Calculations on the point defect V_Hf in monoclinic hafnia [P21/c] (total magnetic moment 1 μB for q = -3 and 0 μB for q = -4) with DD-r2SCAN (remark: one charge is never the lowest (negative U); the host also self-traps holes; such values missed their lab check) yield a vertical emission energy if radiative (hole capture at charge -4) of 0.99 eV and a vertical photoionization energy (hole release from charge -3) of 4.11 eV.